At the DFT-r2SCAN level, tetragonal VAuAl (P4/nmm, No. 129) shows a mean Bader basin volume (V) of 13.3 Å³, a mean Bader basin volume (Au) of 23.3 Å³ and a mean Bader basin volume (Al) of 9.4 Å³.